CeCl6K2Rb in P21/c, monoclinic | r2SCAN+U | energy above hull 34 meV/atom | density 2.52 g/cm³